1. alpha-Al2O3 (space group R-3c), interstitial Ru atom, charge +1, spin 1/2, about Ci symmetry, nucleus: O with 4 Al at 1.86 to 2.06 Å and 1 Ru at 2.23 Å, 2.23 Å from the atom with the most spin, mean of 2 alike: r²SCAN on HSE06 geometries spin density integrated over the atom's Voronoi cell 0.107 electrons
2. diamond-cubic Ge (space group Fd-3m), Mo on Ge's site, at the measured lattice, charge 0, spin 1, about Td symmetry, nucleus: Ge with 3 Ge at 2.45 Å and 1 Mo at 2.49 Å, 2.49 Å from the atom with the most spin, mean of 4 alike: r²SCAN on HSE06 geometries spin density integrated over the atom's Voronoi cell -0.014 electrons
3. monoclinic O2Zr, complex of F replacing O and an interstitial F atom, charge +1, spin 1/2, on the O site with 3 Zr at a mean 2.09 Å, about C1 symmetry, nucleus: F with 3 Zr at 2.23 to 2.25 Å, 1 F at 2.24 Å and 3 O at 2.44 to 2.54 Å, part of the defect, 3.53 Å from the atom with the most spin: r²SCAN on HSE06 geometries spin density integrated over the atom's Voronoi cell 0.001 electrons
4. hexagonal La2O3 (space group P-3m1), Sc replacing La, charge +1, spin 1/2, about Cs symmetry, nucleus: La with 7 O at 2.34 to 2.80 Å, 2.8 Å from the atom with the most spin, mean of 2 alike: PBEsol on HSE06 geometries spin density integrated over the atom's Voronoi cell -0.005 electrons
5. monoclinic HfO2 (space group P21/c), complex of Ca replacing Hf and an interstitial H atom, charge 0, spin 1/2, about C1 symmetry, nucleus: Hf with 7 O at 2.05 to 2.28 Å, 2.12 Å from the atom with the most spin: PBEsol on HSE06 geometries (remark: this charge is never the stable one) spin density integrated over the atom's Voronoi cell -0.005 electrons
6. zinc-blende InP (space group F-43m), In on P's site, charge -1, spin 1/2, about Cs symmetry, nucleus: In with 3 P at 2.58 Å and 1 In at 2.63 Å, 2.63 Å from the atom with the most spin: PBEsol on HSE06 geometries spin density integrated over the atom's Voronoi cell 0.006 electrons
7. 4H-CSi, complex of B replacing C and Ge replacing Si, 4H polytype, charge 0, spin 1/2, on the hexagonal site of Si and the quasi-cubic site of C, about C1 symmetry, nucleus: Si with 4 C at 1.88 to 1.89 Å, 4.81 Å from the atom with the most spin: DD-PBE0 on HSE06 geometries spin density integrated over the atom's Voronoi cell 0.011 electrons
8. β-Si3N4 (space group P63/m), Ir on Si's site, charge -1, spin 1, about Cs symmetry, nucleus: Si with 4 N at 1.66 to 1.73 Å, 3.17 Å from the atom with the most spin: HSE06 hybrid DFT (remark: the ground state is unsure) spin density integrated over the atom's Voronoi cell 0.021 electrons, atomic s spin population ρs (PAW sphere) 0.001 electrons, integrated p spin density inside the atomic PAW sphere 0.005 electrons, integrated d spin density inside the atomic PAW sphere 0.008 electrons
9. cubic GaP, Cu replacing Ga, charge -1, spin 1/2, about C1 symmetry, nucleus: Ga with 4 P at 2.36 to 2.38 Å, 3.75 Å from the atom with the most spin, mean of 2 alike: HSE06 hybrid DFT spin density integrated over the atom's Voronoi cell 0.017 electrons, atomic s spin population ρs (PAW sphere) 0.002 electrons, integrated p spin density inside the atomic PAW sphere 0.013 electrons, integrated d spin density inside the atomic PAW sphere 0.004 electrons
10. C (space group Fd-3m), complex of an O substitutional and an O substitutional, charge +1, spin 1/2, about Cs symmetry, nucleus: C with 4 C at 1.53 to 1.55 Å, 2.34 Å from the atom with the most spin: r²SCAN on HSE06 geometries spin density integrated over the atom's Voronoi cell 0.029 electrons
11. zinc-blende AsGa, Sn replacing As, charge 0, spin 1/2, about C1 symmetry, nucleus: Ga with 3 As at 2.43 to 2.45 Å and 1 Sn at 2.65 Å, 2.65 Å from the atom with the most spin: DD-PBE0 on HSE06 geometries (remark: probably depends on the cell's size; sensitive to the k-mesh) spin density integrated over the atom's Voronoi cell 0.111 electrons
12. C-type O3Y2, Ni replacing Y, charge -1, spin 1, on the Y site with 6 O at a mean 2.28 Å, about S6 symmetry, nucleus: Ni with 6 O at 2.24 Å, part of the defect and with the most spin: HSE06 hybrid DFT spin density integrated over the atom's Voronoi cell 1.774 electrons, atomic s spin population ρs (PAW sphere) 0.004 electrons, integrated d spin density inside the atomic PAW sphere 1.753 electrons
13. HfSiO4 (space group I41/amd), Al on Si's site next to Ti on Hf's site, charge 0, spin 1/2, about Cs symmetry, nucleus: Si with 4 O at 1.63 Å, 3.19 Å from the atom with the most spin: r²SCAN on HSE06 geometries spin density integrated over the atom's Voronoi cell -0.002 electrons
14. α-quartz SiO2 (space group P3221), B on Si's site next to interstitial Li, charge +1, spin 1/2, about C1 symmetry, nucleus: Si with 4 O at 1.59 to 1.67 Å, 1.67 Å from the atom with the most spin: DD-PBE0 on HSE06 geometries spin density integrated over the atom's Voronoi cell -0.007 electrons
15. HfO4Zr (space group Pc), complex of C replacing O and Y replacing Zr, polar orthorhombic phase, Hf and Zr in alternate (001) planes, charge +2, spin 1/2, on the O site with 2 Hf and 2 Zr at a mean 2.19 Å, about C1 symmetry, nucleus: Hf with 7 O at 2.03 to 2.27 Å, 3.23 Å from the atom with the most spin: r²SCAN on HSE06 geometries spin density integrated over the atom's Voronoi cell 0.012 electrons
16. MgO (space group Fm-3m), Mn replacing Mg, charge +2, spin 3/2, about Oh symmetry, nucleus: Mn with 6 O at 1.93 Å, part of the defect and with the most spin: r²SCAN on HSE06 geometries spin density integrated over the atom's Voronoi cell 2.863 electrons
17. wurtzite GaN (space group P63mc), complex of Cd replacing Ga and Mn replacing Ga, charge +1, spin 1, about Cs symmetry, nucleus: Cd with 4 N at 2.15 to 2.28 Å, part of the defect, 3.24 Å from the atom with the most spin: r²SCAN on HSE06 geometries spin density integrated over the atom's Voronoi cell 0.005 electrons
18. Si-I, complex of a Te substitutional and an interstitial O atom, charge +1, spin 1/2, about Cs symmetry, nucleus: Si with 4 Si at 2.35 to 2.36 Å, 5.75 Å from the atom with the most spin, mean of 2 alike, the higher in isotropic coupling's size of 2 such: r²SCAN on HSE06 geometries (remark: probably depends on the cell's size) spin density integrated over the atom's Voronoi cell 0.007 electrons
19. wurtzite AlN (space group P63mc), C on N's site next to Hf on Al's site, charge +1, spin 1/2, about C3v symmetry, nucleus: Hf with 3 N at 2.02 to 2.03 Å and 1 C at 2.09 Å, part of the defect, 2.09 Å from the atom with the most spin: DD-PBE0 on HSE06 geometries spin density integrated over the atom's Voronoi cell 0.129 electrons
20. BN (space group F-43m), Ti replacing B, charge -1, spin 1, about Td symmetry, nucleus: Ti with 4 N at 1.89 Å, part of the defect and with the most spin: r²SCAN on HSE06 geometries spin density integrated over the atom's Voronoi cell 1.426 electrons
21. rutile O2Sn, Cu replacing Sn, charge 0, spin 3/2, about C2v symmetry, nucleus: Sn with 6 O at 2.02 to 2.22 Å, 3.92 Å from the atom with the most spin, mean of 2 alike: HSE06 hybrid DFT (remark: the ground state is unsure) spin density integrated over the atom's Voronoi cell -0.006 electrons, atomic s spin population ρs (PAW sphere) -0.003 electrons, integrated p spin density inside the atomic PAW sphere -0.006 electrons, integrated d spin density inside the atomic PAW sphere -0.002 electrons, f component of the site's PAW-sphere spin magnetisation 0.001 electrons